DFT results

Within HSE06, C on Si's site with added H near the interface of nitrided SiO2 on 4H-SiC(11-20) (d = 2.3 Å into 4H-SiC from interface 1) (remark: one site in one model; the passivant doesn't stay bonded at the defect; this method missed its lab check) is found to have a Fermi level above the 4H-SiC VBM at which charge states +1 and 0 have equal formation energy of 1.71 eV and a Fermi level above the 4H-SiC VBM at which charge states 0 and -1 have equal formation energy of 2.53 eV.